## intermetallic La4PtIn12 in Im-3m
r2SCAN results
ε1 at 633 nm: -14
imaginary relative permittivity (2nk) at 633 nm: 25

## intermetallic Mg5Ag2Ga5 in C2/m
r2SCAN results
ε1 at 633 nm: -16
imaginary relative permittivity (2nk) at 633 nm: 29

## Au5GeSb4 in I4/mmm
r2SCAN results
ε1 at 633 nm: -26
imaginary relative permittivity (2nk) at 633 nm: 21

## CrNiRh2 in P4/mmm
r2SCAN results
ε1 at 633 nm: -2.5
imaginary relative permittivity (2nk) at 633 nm: 43

## Pd8Au2Te (palladium gold telluride) in Immm
r2SCAN results
ε1 at 633 nm: -7.8
imaginary relative permittivity (2nk) at 633 nm: 17

## intermetallic CrRu4Ga3 in I4/mmm
r2SCAN results
ε1 at 633 nm: 4.1
imaginary relative permittivity (2nk) at 633 nm: 21

## Sr2Rh2Ge in C2/c
r2SCAN results
ε1 at 633 nm: 0.53
imaginary relative permittivity (2nk) at 633 nm: 18

## La4GeAs2S in P2/m
r2SCAN+rVV10 results
ε1 at 633 nm: 5.5
imaginary relative permittivity (2nk) at 633 nm: 7.9

## Ni7GaGe2 (nickel gallium germanide) in I4/mmm
r2SCAN results
ε1 at 633 nm: -8.9
imaginary relative permittivity (2nk) at 633 nm: 17

## Ti2NbSi2 (titanium niobium silicide) in P4/mbm
r2SCAN results
ε1 at 633 nm: 3.8
imaginary relative permittivity (2nk) at 633 nm: 19

## Cr2Co3Ni3 in Pmmm
r2SCAN results
ε1 at 633 nm: -5.4
imaginary relative permittivity (2nk) at 633 nm: 49

## Y3IrGa3Ge2 in P-62m
r2SCAN results
ε1 at 633 nm: 11
imaginary relative permittivity (2nk) at 633 nm: 28

## Sr2ScPd4Ge3 (strontium scandium palladium germanide) in P-4m2
r2SCAN results
ε1 at 633 nm: -5.5
imaginary relative permittivity (2nk) at 633 nm: 11

## intermetallic LiCaGa4 in P-6m2
r2SCAN results
ε1 at 633 nm: 1.5
imaginary relative permittivity (2nk) at 633 nm: 26

## intermetallic LiIr in P-6m2
r2SCAN results
ε1 at 633 nm: 7.9
imaginary relative permittivity (2nk) at 633 nm: 11

## IrZnGa4 in I4/mcm
r2SCAN results
ε1 at 633 nm: -3.7
imaginary relative permittivity (2nk) at 633 nm: 15